Calculated properties

Calculations on W2Ti4C5Si (space group P3m1) with PET-OMat-S (machine-learned potential) (remark: doubtful: the cell is unstable against strain in DFT) yield a shear modulus (Hill average) of 66.12 GPa, a Young's modulus (Hill average) of 180.5 GPa, an elastic constant C11 of 389.1 GPa, an elastic constant C12 of 121.5 GPa, an elastic constant C13 of 122.1 GPa and an elastic constant C33 of 508.9 GPa. With r2SCAN, we obtain for GeBiF5 (space group No. 15) a lowest optical phonon at the zone centre (negative if imaginary) of -156.0 cm⁻¹, a mean electronic relative permittivity of 2.853 and a long-wavelength refractive index (mean over directions) of 1.689. Calculations on AgNCO (space group No. 11) with r2SCAN+D3(BJ) yield a formation energy of -0.31 eV per atom. In experiments on AgNCO (P21/m), the formation enthalpy is -21.2 kcal/mol (cyanate, single crystal). With r2SCANh, we obtain for Fr2MoOI5 (space group No. 107) (uniaxially strained by -1.5% along [110]) (remark: not the ground state) a calculated band gap of 1.64 eV. With PET-OMat-S (machine-learned potential), we obtain for MgGa2Se2Te2 (space group No. 1) a shear modulus (Hill average) of 16.47 GPa, a Young's modulus (Hill average) of 41.36 GPa, a Poisson's ratio (Hill average) of 0.256, a longitudinal speed of sound in a polycrystal of 3.312 km/s, a transverse speed of sound in a polycrystal of 1.897 km/s and an elastic Debye temperature of 202.2 K. Calculations on Ba2CuO2F (space group No. 166) with vdW-DF-cx yield a formation energy of -2.54 eV per atom. Calculations on TiSnTe4 (space group No. 156) with LDA yield a volume of 27.5 Å³ per atom. Calculations on Ca2C3 (space group No. 58) with r2SCAN yield an electron effective mass of 0.71 electron masses.